Ba5InGa5 (P-6m2) was studied in r2SCAN, where its absorption cross section per unit volume of a small sphere in water from 400 to 700 nm equals 15 μm²/μm³ and its absorption cross section per unit volume of a small sphere in water from 700 to 1350 nm equals 5.5 μm²/μm³.
ThNiSiH (P3m1) was studied in r2SCAN, where its absorption cross section per unit volume of a small sphere in water from 400 to 700 nm equals 13 μm²/μm³ and its absorption cross section per unit volume of a small sphere in water from 700 to 1350 nm equals 9.0 μm²/μm³.